{"compound": "Pb3HfSiS7", "space_group": "P-1", "method": "r2SCAN+rVV10", "formation energy per atom [eV per atom]": -0.81}